Calculations on Zn5Be3S5Se3 (space group P3m1) with HSE06 yield a calculated bandgap of 2.8 eV.